Zn at the coincidence interface of Cu(111) with Al-terminated α-Al2O3(0001), most stable site, one solute atom per 0.72 nm², matched at 13:4 surface cells, rotated by 13.9°, Al2O3 strained by -4.2% and -4.2%
functional: r2SCAN
remark: an idealized interface, with no sites tried inside the Al2O3
closest Zn-O separation at the solute atom: 2.00 angstrom
closest Zn-Cu separation at the solute atom: 2.28 angstrom
closest Zn-Al separation at the solute atom: 2.71 angstrom
Bader charge of the Zn solute: 0.76 e
Voronoi cell volume of the Zn solute: 11.9 Å³

Zn at the Ru(0001)/O-terminated α-quartz SiO2(0001) coincidence interface, most stable site, solute coverage 1 atom per 0.82 nm², 13:4 coincidence cell, 13.9° rotation, SiO2 strained -0.9% and -0.9%
functional: r2SCAN
remark: an idealized interface, with no sites tried inside the SiO2
closest Zn-O separation at the solute atom: 1.86 angstrom
Bader charge of the Zn solute: 1.35 e
Voronoi cell volume of the Zn solute: 11.4 Å³